Simulation summary

With derived from displacements and Berry phases for the dielectric response (r2SCAN+U), we obtain for MnUO4 [Imma] an ω_min of the polar optical modes of 161 1/cm.
Calculations on HgAg2SiTe3S [Cm] with r2SCAN+rVV10 yield a mean atomic volume of 28.5 Å³ per atom.
Calculations on L21 ZnCo2Ge with r2SCAN yield a theoretical band gap Eg of 0.00 eV.
Calculations on Ni2LaGeSb [P4/nmm] with r2SCAN+rVV10 yield a mean atomic volume of 18.5 Å³ per atom.
Calculations on HfSc [P-6m2] with the Boltzmann equation for a metal (on r2SCAN's electron-phonon coupling, with PBEsol's spin-orbit correction) yield a r2SCAN electron mean free path at room temperature, including any spin-orbit correction of 2.3 nm, an intrinsic (phonon-limited) resistivity ρe-ph at room temperature (r²SCAN plus SOC correction, if any) of 57.36 μΩ cm, an electrical resistivity of a square nanowire 8 nm wide at room temperature (r2SCAN, with any SOC correction) of 50.3 μΩ cm, a r2SCAN Drude scattering time τ of electrons at room temperature, including any SOC correction of 6.5 fs, a resistivity along the most resistive direction divided by that along the least resistive (r²SCAN, any spin-orbit correction included) of 1.68 and a lowest principal value of ρe-ph at room temperature from r2SCAN with any correction for spin-orbit interaction of 41.90 μΩ cm.
With r2SCAN, we obtain for the Ga3Y5(10-11) surface [P6_3/mcm] a WF of 3.17 eV.
Calculations on MnAsO4·H2O [C2/c] with r2SCAN+U yield a magnetization M of 0.00 Bohr magnetons per atom.
Calculations on Sn3Te2Se [P-3m1] with r2SCAN+rVV10, with independent particles yield an optical constant k of the film at 193 nm of 1.60 and a real part of the film's complex refractive index at 193 nm of 1.30.